DFT results

Compound	Symmetry	Case	Functional	Remark	Result
monoclinic hafnium dioxide	-	carbon–carbon defect pair (CO–CO), charge +2, on the O site with 3 Hf at 2.04 to 2.14 Å, atom: Hf with 5 O at 2.03 to 2.12 Å and 2 C at 2.34 to 2.35 Å, 2.3 Å from the defect	HSE06 ΔSCF on r2SCAN geometries	such values missed their lab check, which had only other elements; the frozen core may make Hf's shifts 10 to 20% too large	core-level Hf 4f binding-energy shift (relative to the perfect crystal) 0.56 eV
TiN(001)/a-HfO₂/TiN(001) stack	-	Hf atom (bonded to 7 O at 2.05 to 2.81 Å and 1 N at 2.82 Å; bonded to the added O; 2.8 Å into the amorphous HfO2 from the electrode's outer plane) at interstitial O (1.7 Å into the amorphous HfO2 from the electrode's outer plane) in a stack	PBEsol ΔSCF on r2SCAN geometries	atoms' shifts narrowly missed their lab check; one small model of the interface; the stack has a lower, rebuilt form; includes a wider rearrangement of the stack; atoms move off their sites; without the defect, a final state screened by an electron from the metal, up to 1 eV under the poorly screened one; the frozen core made Hf's shifts 21% too large in test molecules	core-level Hf 4f binding-energy shift (relative to the same atom without the defect) 0.97 eV; initial-state part of the Hf 4f shift (relative to the same atom without the defect) 0.55 eV; final-state (screening) part of the Hf 4f shift (relative to the same atom without the defect) 0.42 eV
monoclinic HfO₂(001) film on an amorphous SiO₂ substrate	-	Hf atom (bonded to 6 O at 2.04 to 2.29 Å; 2.2 Å from the defect's centre; 1.4 Å into the monoclinic HfO2 from the interface) at an O vacancy (charge +1; spin moment 1 μB; 1.5 Å into the monoclinic HfO2 from the interface) in a stack	PBEsol ΔSCF on HSE06 geometries	atoms' shifts narrowly missed their lab check; one small model of the interface; the mean of any spin-split line; the frozen core made Hf's shifts 21% too large in test molecules	core-level Hf 4f binding-energy shift (relative to the same atom without the defect) 0.14 eV
hafnium zirconate	Pc	substitutional sulfur on the oxygen site (SO), polar orthorhombic phase, Hf and Zr in alternate (001) planes, charge 0, on the O site with 2 Hf at 2.04 to 2.14 Å and 1 Zr at 2.17 Å, atom: Hf with 6 O at 2.06 to 2.24 Å and 1 S at 2.35 Å, 2.4 Å from the defect	PBEsol ΔSCF on r2SCAN geometries	such values missed their lab check, which had only other elements; the frozen core may make Hf's shifts 10 to 20% too large	core-level Hf 4f binding-energy shift (relative to the perfect crystal) -0.39 eV